First-principles data

r²SCAN run on ScInSi2O7 [C2, monoclinic] (remark: doubtful: it includes the strain energy of another functional's geometry) finished: energy of mixing from In2Si2O7 and Sc2Si2O7 in the C2/m structure = 2.981 meV/atom